First-principles data

amorphous multicomponent oxide with In, Ga and Zn cations in a mole ratio of 3:1:2, Ga atom (bonded to 4 O; 2.89 Å from the defect) at an O vacancy (charge +2; the missing O was bonded to 1 In, 1 Ga and 2 Zn; nearest metals Zn at 2.3 Å, In at 2.7 Å, Zn at 2.7 Å, Ga at 2.9 Å and Ga at 3.3 Å) by r²SCAN (remark: such values missed their lab check; a learned potential made the glass) → quadrupole coupling C_Q of ⁷¹Ga 19.0 MHz, field-gradient asymmetry η 0.26